WVSi2 [P4mm] was studied in HSE06 hybrid DFT, where its theoretical band gap equals 0.0 eV.

AgSbO2 [C2/c] (in the NaSbO2 lattice) was studied in r2SCAN meta-GGA, where its static relative permittivity equals 21.

Al3PAsSb [C222] (-2% uniaxial strain along [010]) was studied in DFT (PBEsol) (remark: without LO-TO splitting), where its highest Γ-point phonon frequency equals 396 cm-1.

Within rev-vdW-DF2, BTeF [P3m1] is found to have a hole effective mass (harmonic mean over directions) of 0.268 m0, a Hill-averaged shear modulus G_H of 21.72 GPa, an E_VRH of 52.00 GPa, an elastic constant C11 of 118.7 GPa and an elastic constant C12 of 17.94 GPa.

Within rVV10, SnAs2Se2Te2 [R3m] (in the SnSb2Se2Te2 lattice) (remark: without LO-TO splitting) is found to have a highest Γ-point phonon frequency of 165 cm-1.

Al3BN2Sb2 [Cm] was studied in PET-OMat-S (machine-learned potential), where its lowest Γ-point phonon frequency excluding acoustic modes (imaginary reported as negative) equals 79.82 cm-1.

Within HISS, Cd2Sn2As2BiSb [C2] (external pressure of 2 GPa) is found to have a theoretical direct band gap of 0.362 eV.

Within DFT (PBEsol), Cs3F2Br [P-3m1] (-4.5% biaxial strain in the (10-10) plane) (remark: without LO-TO splitting) is found to have a highest Γ-point phonon frequency of 205 cm-1.